| formula | space group | system | theory | remark | result |
|---|---|---|---|---|---|
| CuSO<sub>4</sub> | No. 82 | on the lattice of AgSO4 | G0W0+BSE | - | E<sub>b</sub> (lowest direct exciton) 4.030 eV; lowest dipole-allowed exciton energy 5.007 eV |
| ZrCa<sub>2</sub>O<sub>4</sub> | No. 139 | - | vdW-DF | - | lowest optical-branch frequency at the BZ center (negative for an imaginary mode) -118.9 cm-1 |
| Ru<sub>2</sub>MoW | No. 123 | - | r2SCAN meta-GGA | - | Debye temperature from elastic constants 421.4 K |
| YZnPb | P63/mmc | -1.5% biaxial strain in the (11-20) plane | r2SCAN meta-GGA | - | lattice strain Δd/d<sub>0</sub> of the (11-20) planes 1.000 % |
| U3O8 | Cmmm | - | PBEsol+SOC | doubtful | DOS within ~0.4 eV of E<sub>F</sub> 0.937 states/eV per atom; maximum local spin moment 0.421 μB; highest atom-resolved orbital moment m<sub>L</sub> in absolute value 0.614 μB |
| PbInSb | No. 186 | -3% biaxial strain in the (0001) plane | r2SCAN meta-GGA | - | lattice strain Δd/d<sub>0</sub> of the (0001) planes 2.469 % |
| C<sub>6</sub>H<sub>18</sub>Cl<sub>4</sub>P<sub>2</sub>Si | No. 14 | at 1 GPa | TASK | - | computed bandgap energy 5.85 eV |
| Co<sub>2</sub>RuMo | No. 139 | on the lattice of TaRuCo2 | GGA-PBEsol | - | mean nearest-neighbour distance 2.607 angstrom; mean distance between the molybdenum site and the 12 closest atoms 2.608 angstrom |
| Ru<sub>3</sub>MoSi<sub>2</sub> | No. 123 | - | r2SCAN meta-GGA | - | lattice parameter a 2.875 angstrom; c-axis length 9.508 angstrom; density 9.624 g/cm³; mean nearest-neighbour distance 2.523 angstrom |
| Ta<sub>2</sub>SiC | No. 194 | - | PET-MAD-S 1.6 (machine-learned potential) | - | polycrystalline shear modulus in the Voigt-Reuss-Hill approximation 93.41 GPa; modulus of elasticity (Hill average) 242.6 GPa; elastic modulus C<sub>11</sub> 277.9 GPa; elastic modulus C<sub>12</sub> 145.9 GPa; elastic modulus C<sub>13</sub> 164.6 GPa; elastic modulus C<sub>33</sub> 304.8 GPa |
| SnW<sub>4</sub>V<sub>4</sub> | No. 44 | at 2 GPa | r2SCAN meta-GGA | - | d<sub>max</sub> from Sn to its first coordination shell 3.266 angstrom; ΔV/V -0.887 % |
| Bi<sub>2</sub>MgBa<sub>2</sub> | No. 36 | - | PET-OMat-S (machine-learned potential) | - | atomic volume 41.5 Å^3/atom |
| CoMoTaTi | No. 44 | - | GGA-PBEsol | - | atomic volume 14.7 Å^3/atom |
| MgFeSn | P4/nmm | spins parallel | BLYP | - | atomic volume 20.1 Å^3/atom |
| InAlZr<sub>4</sub> | No. 8 | - | DFT-LDA | doubtful: it includes the strain energy of another functional's geometry | total-energy difference E − E(ordered P-6m2) -4.659 meV per atom |
| ZrHf<sub>7</sub>C<sub>2</sub>N<sub>2</sub> | No. 25 | - | BEEF-vdW | - | DOS within ~0.4 eV of E<sub>F</sub> 0.509 states/eV per atom |
| TaCuAgAl | F-43m | - | r2SCAN meta-GGA | - | density 10.18 g/cm³; mean nearest-neighbour distance 2.718 angstrom; lattice parameter a 6.278 angstrom; mean distance between the copper site and the 8 closest atoms 2.718 angstrom |
| CAtN | No. 160 | - | rVV10 | - | lowest optical-branch frequency at the BZ center (negative for an imaginary mode) 162.0 cm-1 |
| TeS2 | P41212 | - | HSE12 | - | computed bandgap energy 2.05 eV |
| TiCoNi2Ge2 | P4mm | - | LDA+SOC | - | DOS within ~0.2 eV of E<sub>F</sub> 1.268 states/eV per atom; maximum local spin moment 0.599 μB; highest atom-resolved orbital moment m<sub>L</sub> in absolute value 0.083 μB |
| LaRuSi2 | Cmcm | - | vdW-DF3-opt2 | - | DOS within ~0.2 eV of E<sub>F</sub> 0.726 states/eV per atom |
| SnCoBr<sub>6</sub> | No. 148 | - | N12 | - | formation energy -0.40 eV per atom |
| GaNiRhMn | No. 47 | - | DFT-LDA | - | magnetic moment 1.08 μ_B/atom |
| Co<sub>3</sub>WSi<sub>5</sub> | No. 119 | - | PET-OMat-S (machine-learned potential) | - | elastic modulus C<sub>44</sub> 70.76 GPa; isotropic Poisson ratio (VRH) 0.317; polycrystalline longitudinal elastic wave velocity v<sub>l</sub> 6.284 km s⁻¹; v<sub>t</sub> (polycrystal) 3.251 km s⁻¹; Debye temperature from elastic constants 455.7 K |